1. hydrogen-free a-SiOC containing 9 at.% carbon (Si₄₂C₁₀O₆₄ cell), reaction Si-C + HBr → Si-Br + H-C of one molecule with one Si-C bond, reaction at Si having 3 Si–O and 1 Si–C bonds, cleaving a representative 1.89 Å bond to C that is 4-fold coordinated by Si at 107°, 114° and 117° to the cleaved bond: r2SCAN+rVV10 (remark: this method missed its lab check on reaction energies; the glass is a bond-switching model; the molecule splits at another bond first) reaction energy (from the free gas and the empty glass, negative if favourable) 2.31 eV
2. Rh(CH₂CHCH₂)(ads) on (Al,Rh)-terminated RhAl(110) with Cl preadsorbed at 3.0 nm⁻², surface cell area 1.01 nm²: rev-vdW-DF2 (remark: this method missed its lab check on clean surfaces; the layer rearranges into a higher form than its reference, and a lower one may exist) formation energy (against Rh(s), CH4(g) and H2(g)) 2.95 eV, change in adsorption energy from the clean surface (positive if weaker) 0.02 eV